First-principles data

Sc2GaAlN4 in #123 by LAK => hole eff. mass (directional harmonic avg.) 0.336 m0